Calculated properties

| compound | space group | functional | result |
|---|---|---|---|
| monoclinic K3PaCl7 | Cm | r2SCAN+rVV10 | d_NN(Pa–Cl) 2.67 Å; d_NN(K–Cl) 3.00 Å |
| hexagonal KScS2 | P63/mmc | r2SCAN with spin–orbit coupling | spin splitting of the valence band 0.00 meV; k-linear spin-splitting coefficient of the valence band 0.00 eV Å; spin-orbit-induced spin splitting in the conduction band 0.00 meV; CB spin-splitting coefficient α 0.00 eV Å |
| monoclinic AgSb2O6 | C2/m | DFT (r2SCAN) | mean local plus induced spin moment per Ag atom 0.85 Bohr magnetons |
| tetragonal MnRhPd2 | P4/mmm | DFT (r2SCAN) | net spin moment 0.00 μB/atom |
| monoclinic TlCuPS3 | P21/c | hybrid DFT (HSE06) | calculated minimum direct energy gap 3.09 eV; calculated energy gap including spin-orbit interaction 2.71 eV; calculated SOC-corrected minimum direct gap 2.77 eV |
| monoclinic Y2CoF8 | C2/m | r2SCAN+U | d_NN(Co–F) 1.94 Å; d_NN(Y–F) 2.11 Å |
| tetragonal Ca12Rh5 | I4/m | DFT (r2SCAN) | mean Bader charge on calcium atoms 1.17 e; mean Bader charge on rhodium atoms -2.81 e |
| trigonal Fe2Si3 | P-3m1 | DFT (r2SCAN) | elastic stiffness C11 392 GPa; elastic stiffness C12 151 GPa; elastic stiffness C13 123 GPa; elastic stiffness C33 459 GPa; elastic stiffness C44 102 GPa; elastic stiffness C14 -18.2 GPa |
| orthorhombic ordered Ba0.5Sr0.5Si2 | Pnma | DFT (r2SCAN) | shear modulus G 16.5 GPa; modulus of elasticity 42.1 GPa; Poisson ratio (ν) 0.28; density 3.31 g cm⁻³; bulk modulus under hydrostatic loading 28.8 GPa; universal anisotropy index A^U 2.8 |
| monoclinic C2H9AgN2O2 | P21/c | r2SCAN with spin–orbit coupling | spin splitting of the valence band 0.00 meV; k-linear spin-splitting coefficient of the valence band 0.00 eV Å; spin-orbit-induced spin splitting in the conduction band 0.00 meV; CB spin-splitting coefficient α 0.00 eV Å |
| triclinic CsCd2MnBr8 | P-1 | r2SCAN+U+rVV10 | volume 31.8 Å³/atom |
| tetragonal Mg14CoMnO16 | P4/mmm | DFT (r2SCAN) | mean local plus induced spin moment per Co atom 2.94 Bohr magnetons; mean local plus induced spin moment per Mn atom 4.95 Bohr magnetons |
| YNi2Sn | Pmma | DFT (r2SCAN) | interband ε_2 at 3 eV 11; interband ε_2 at 5 eV 7.4 |
| monoclinic Gd4ZrO4Se4 | C2/m | DFT (r2SCAN) | net spin moment 0.00 μB/atom |
| hexagonal InCr3Se3 | P63/m | hybrid DFT (HSE06) | calculated minimum direct energy gap 1.35 eV |
| orthorhombic Mn2Zn5Ga | Pbam | DFT (r2SCAN) | E_f -0.12 eV per atom |